Calculated properties

Crystal & Case & Theory & Remark & Result \\
\hline
Si on Hf's site near the interface of monoclinic HfO2(001) on amorphous SiO2 & 3.9 Å into the monoclinic HfO2 from interface 1, at a site bonded to 7 O & HSE06 & one site in one model; a metastable level; this method missed its lab check & vertical level above the valence band of monoclinic HfO2, charge -1 to -2 6.09 eV; E_rel (q: -1 → -2, after the vertical transition) 1.23 eV; vertical level above the valence band of monoclinic HfO2, charge -2 to -1 3.26 eV; E_rel (q: -2 → -1, after the vertical transition) 1.60 eV; ΔQ (-1/-2) 4.7 amu^½ Å \\
an O dangling bond (backed by one Al) near the interface of amorphous Al2O3 on monolayer WSe2 & 1.1 Å into the amorphous Al2O3 from interface 2, total charge 0, reaction: O-H → bare O + H on a nearby anion & HISS & one path at one site in one model; not checked against measurements & energy of the initial state relative to the neutral passivated site alone 0.15 eV; energy of the transition state relative to the neutral passivated site alone 1.21 eV; energy of the final state relative to the neutral passivated site alone 0.98 eV \\
MoS2 (2H polytype, P63/mmc) containing 3.7×10²⁰ F atoms per cm³ on 1% of its S lattice sites & bulk layered crystal, periodic array of neutral dopants, at the undoped r2SCAN+rVV10 lattice, site symmetry m, no spin-orbit coupling & LAK on r2SCAN+rVV10 geometries & not checked against measurements; another form is close in energy, and other methods may prefer it & doping-induced valence band edge shift (aligned at the host cores) -0.006 eV; spectral weight retained by the valence band edge 98 %; percentage contribution of fluorine to the valence band maximum (VBM) 0.1 %; valence band edge spin splitting (minority minus majority) 0.010 eV; CBM shift upon doping, with host-core alignment -0.010 eV; conduction-band-edge spectral weight after doping 88 % \\
amorphous InGaZnO4 surface with 6.9 OH groups per nm² & band of the bend of OH bonded to two Zn (the lower in wavenumber of 2 such; one mode per cell) at the reacting site before the step O-SiH3* + H2O → O-SiH2(OH)* + H2 (earlier: SiH3(NiPr2) binds at O-H and loses NiPr2 as HNiPr2), 1.2 nm² cell & PBEsol & not checked against measurements; one small patch, and a learned potential made the glass & infrared band strength per cell for out-of-plane polarisation 2.3 km/mol \\